Computed values

crystal  functional  remark  result
film of trigonal CaMg2Sb2 (0001) on cubic GaAs (110), lattice match 3  r²SCAN+rVV10  -  ideal work of separation (W_sep) 0.709 J m-2; closest atomic contact across the interface 2.55 Å; interface dipole potential -1.20 eV
film of fcc Pt (111) on hexagonal Ti (0001), lattice match 2  r²SCAN+rVV10  -  ideal work of separation (W_sep) 6.44 J m-2; closest atomic contact across the interface 2.40 Å; contact potential difference (CPD) 1.13 eV
film of cubic Nb3Pt (111) on monoclinic V2O5 (001)  r²SCAN+rVV10  this method failed a lab check: work of separation  ideal work of separation (W_sep) 4.04 J m-2
film of Heusler Co2FeSi (110) on hexagonal NbSi2 (10-10)  r²SCAN+rVV10  -  ideal work of separation (W_sep) 3.54 J m-2; closest atomic contact across the interface 2.24 Å; contact potential difference (CPD) 0.579 eV
film of body-centered tetragonal In (101) on cubic CoSi (110), lattice match 3  r²SCAN+rVV10  -  ideal work of separation (W_sep) 1.68 J m-2; closest atomic contact across the interface 2.60 Å; contact potential difference (CPD) -1.14 eV
film of hexagonal Ti (0001) on fcc Au (111), lattice match 2  r²SCAN+rVV10  -  ideal work of separation (W_sep) 4.29 J m-2; closest atomic contact across the interface 2.71 Å; contact potential difference (CPD) -0.531 eV
film of fcc Au (110) on orthorhombic SrHfO3 (001), lattice match 2  r²SCAN+rVV10  this method failed a lab check: work of separation  ideal work of separation (W_sep) 1.15 J m-2
film of bcc V (100) on cubic YSb (100), lattice match 2  r²SCAN+rVV10  -  ideal work of separation (W_sep) 1.95 J m-2; closest atomic contact across the interface 2.70 Å; contact potential difference (CPD) -0.0484 eV
corundum-structured Ga2O3 (01−12) with a Pt (111) overlayer  r²SCAN+rVV10  this method failed a lab check: a work of adhesion's change between two substrates  separation work 1.62 J m-2; work of adhesion (limited to the metal's work of cohesion) 1.62 J m-2; contact angle 103 degrees
film of antifluorite Na2O (111) on orthorhombic Ca3AsN (110)  r²SCAN+rVV10  -  ideal work of separation (W_sep) 0.926 J m-2; closest atomic contact across the interface 2.17 Å; interface dipole potential -0.743 eV
R-3m Bi2Se3(0001) on I41/a BaMoO4(112)  r²SCAN+rVV10  -  ideal work of separation (W_sep) 0.344 J m-2; closest atomic contact across the interface 2.87 Å; interface dipole potential -0.0834 eV
film of tetragonal Cu2CdSiTe4 (001) on orthorhombic MoO3 (100)  r²SCAN+rVV10  -  ideal work of separation (W_sep) 0.392 J m-2; closest atomic contact across the interface 1.89 Å; interface dipole potential -2.05 eV
film of cubic KZnF3 (110) on cubic CeO2 (110)  r²SCAN+rVV10  -  ideal work of separation (W_sep) 0.890 J m-2; closest atomic contact across the interface 2.41 Å; interface dipole potential 1.88 eV
film of cubic RbCaF3 (100) on cubic Si (100), lattice match 2  r²SCAN+rVV10  -  ideal work of separation (W_sep) 0.641 J m-2; closest atomic contact across the interface 1.76 Å; interface dipole potential -2.28 eV
Fm-3m Ag(100) on Cmcm ZrGe2(010), fit 2  r²SCAN+rVV10  -  ideal work of separation (W_sep) 2.16 J m-2; closest atomic contact across the interface 2.56 Å; contact potential difference (CPD) -0.0269 eV
film of cubic ZrO2 (110) on half-Heusler NbFeSb (110)  r²SCAN+rVV10  -  ideal work of separation (W_sep) 1.81 J m-2; closest atomic contact across the interface 1.97 Å; interface dipole potential -1.27 eV
film of monoclinic ScNbO4 (110) on half-Heusler LiAlGe (110)  r²SCAN+rVV10  -  ideal work of separation (W_sep) 0.995 J m-2; closest atomic contact across the interface 1.78 Å; interface dipole potential -0.648 eV
film of hexagonal Zn (0001) on cubic InSb (110)  r²SCAN+rVV10  this method failed a lab check: work of separation  ideal work of separation (W_sep) 0.517 J m-2
film of D0a TaNi3 (010) on cubic TaN (100)  r²SCAN+rVV10  -  ideal work of separation (W_sep) 4.58 J m-2; closest atomic contact across the interface 1.94 Å; contact potential difference (CPD) 1.62 eV
film of hexagonal LiPd (10-10) on cubic AlAs (110)  r²SCAN+rVV10  this method failed a lab check: work of separation  ideal work of separation (W_sep) 2.07 J m-2
film of hexagonal Ru (0001) on tetragonal InPS4 (100)  r²SCAN+rVV10  this method failed a lab check: work of separation  ideal work of separation (W_sep) 2.13 J m-2
film of bcc Li (100) on cubic LaCd (100), lattice match 3  r²SCAN+rVV10  -  ideal work of separation (W_sep) 1.42 J m-2; closest atomic contact across the interface 2.58 Å; contact potential difference (CPD) -0.836 eV
P-421m BaSe3(100) on R-3c Al2O3(0001)  r²SCAN+rVV10  -  ideal work of separation (W_sep) 0.874 J m-2; closest atomic contact across the interface 2.44 Å; interface dipole potential 1.36 eV
film of rock-salt NaH (100) on cubic InSb (100), lattice match 2  r²SCAN+rVV10  -  ideal work of separation (W_sep) 0.429 J m-2; closest atomic contact across the interface 2.02 Å; interface dipole potential -1.63 eV